Simulation summary

At the r²SCAN level, hexagonal O3TiZn (temperature: 300) shows a lattice thermal conductivity in its best direction at 300 K by the Boltzmann equation in r2SCAN of 6.81 W/(m K), a mean lattice thermal conductivity with one isotope of each element at 300 K by the Boltzmann equation in r2SCAN of 6.50 W/(m K), a share of the heat-carrying phonons' scattering that is by four-phonon collisions at 300 K by the Boltzmann equation in r2SCAN of 11 % and a free path beyond which half of the heat is carried at 300 K by the Boltzmann equation in r2SCAN of 38.1 nm.

At the r²SCAN level, AgHf2Na3O6 (C2/m, no. 12) (temperature: 300) shows a lattice thermal conductivity in its best direction at 300 K by the Boltzmann equation in r2SCAN of 2.40 W/(m K), a lattice thermal conductivity in its worst direction at 300 K by the Boltzmann equation in r2SCAN of 1.46 W/(m K), a ratio of the best direction's lattice thermal conductivity to the worst's at 300 K by the Boltzmann equation in r2SCAN of 1.64, a mean lattice thermal conductivity with one isotope of each element at 300 K by the Boltzmann equation in r2SCAN of 2.04 W/(m K), a mean width of the phonons, as a share of their frequency, in r2SCAN at 300 K of 4.4 % and a share of the lattice thermal conductivity that is tunnelling between modes at 300 K by the Boltzmann equation in r2SCAN of 18 %.

At the r²SCAN level, AgAuGa2Te4 (I-4) (temperature: 300) shows a lattice thermal conductivity in its best direction at 300 K by the Boltzmann equation in r2SCAN of 0.50 W/(m K), a mean lattice thermal conductivity with one isotope of each element at 300 K by the Boltzmann equation in r2SCAN of 0.48 W/(m K), a mean width of the phonons, as a share of their frequency, in r2SCAN at 300 K of 7.7 %, a share of the lattice thermal conductivity that is tunnelling between modes in r2SCAN at 300 K of 22 %, a share of the heat-carrying phonons' scattering that is by four-phonon collisions at 300 K by the Boltzmann equation in r2SCAN of 32 % and a free path beyond which half of the heat is carried at 300 K by the Boltzmann equation in r2SCAN of 6.0 nm.

At the r²SCAN level, O6PtRh2Sr (C2/m, no. 12) (temperature: 300) shows a lattice thermal conductivity in its best direction at 300 K by the Boltzmann equation in r2SCAN of 28.78 W/(m K), a lattice thermal conductivity in r2SCAN at 300 K in the worst direction of 4.02 W/(m K), a ratio of the lattice thermal conductivity in r2SCAN at 300 K in the best direction to that in the worst of 7.2, a mean lattice thermal conductivity with one isotope of each element at 300 K by the Boltzmann equation in r2SCAN of 18.58 W/(m K), a mean width of the phonons, as a share of their frequency, in r2SCAN at 300 K of 0.6 % and a share of the lattice thermal conductivity that is tunnelling between modes at 300 K by the Boltzmann equation in r2SCAN of 1 %.

At the r²SCAN level, BiClO2Sr (Cmcm, no. 63) shows a lattice thermal conductivity in its best direction at 300 K by the Boltzmann equation in r2SCAN of 5.02 W/(m K), a free path beyond which half of the heat is carried at 300 K by the Boltzmann equation in r2SCAN of 11.4 nm, a mean lattice thermal conductivity with one isotope of each element at 300 K by the Boltzmann equation in r2SCAN of 3.05 W/(m K) and a share of the heat-carrying phonons' scattering that is by four-phonon collisions at 300 K by the Boltzmann equation in r2SCAN of 12 %.

According to r²SCAN, N2ThZn (P63/mmc, no. 194) (temperature: 300) has a lattice thermal conductivity in its best direction at 300 K by the Boltzmann equation in r2SCAN of 20.31 W/(m K), a lattice thermal conductivity in its worst direction at 300 K by the Boltzmann equation in r2SCAN of 19.43 W/(m K), a ratio of the best direction's lattice thermal conductivity to the worst's at 300 K by the Boltzmann equation in r2SCAN of 1.05, a mean lattice thermal conductivity with one isotope of each element at 300 K by the Boltzmann equation in r2SCAN of 20.12 W/(m K), a mean width of the phonons, as a share of their frequency, at 300 K by the Boltzmann equation in r2SCAN of 1.7 % and a share of the lattice thermal conductivity that is tunnelling between modes at 300 K by the Boltzmann equation in r2SCAN of 1 %.

At the r²SCAN level, alpha-O3Rh2 (temperature: 300) shows a lattice thermal conductivity in its best direction at 300 K by the Boltzmann equation in r2SCAN of 67.22 W/(m K), a mean lattice thermal conductivity with one isotope of each element at 300 K by the Boltzmann equation in r2SCAN of 66.27 W/(m K), a share of the heat-carrying phonons' scattering that is by four-phonon collisions at 300 K by the Boltzmann equation in r2SCAN of 2 % and a free path beyond which half of the heat is carried at 300 K by the Boltzmann equation in r2SCAN of 168.4 nm.

According to r2SCAN+rVV10, AsNiP7 (C2/m, no. 12) (temperature: 300) has a lattice thermal conductivity in its best direction at 300 K by the Boltzmann equation in r2SCAN of 46.52 W/(m K), a lattice thermal conductivity in r2SCAN with dispersion forces at 300 K in the worst direction of 8.56 W/(m K), a ratio of the lattice thermal conductivity in r2SCAN with dispersion forces at 300 K in the best direction to that in the worst of 5.4, a mean lattice thermal conductivity with one isotope of each element at 300 K by the Boltzmann equation in r2SCAN of 23.13 W/(m K), a mean width of the phonons, as a share of their frequency, in r2SCAN with dispersion forces at 300 K of 0.5 % and a share of the lattice thermal conductivity that is tunnelling between modes at 300 K by the Boltzmann equation in r2SCAN of 1 %.